Q: What does PBEsol give for cubic intermetallic Pt6GaSn (Fm-3m) (external pressure of 12 GPa)?
A: The volume is 14.7 A^3/atom.

Q: What does optB88-vdW give for tetragonal intermetallic Hf2MoPt (P4/mmm)?
A: The volume is 18.2 A^3/atom.